## WC (P-6m2, No. 187), solute Sc atoms, chemical-potential range limited by precipitation of the pure elements or by vacancies forming spontaneously, without other compounds as competing phases
RPBE on r²SCAN geometries results
remark: the same calculation in r2SCAN missed its lab check; may not be converged with the cell's size; this route is in doubt
equilibrium activation energy of diffusion by W vacancies, from its most stable site (W-rich): 9.12 eV
equilibrium activation energy of diffusion by W vacancies, from its most stable site (C-rich): 8.71 eV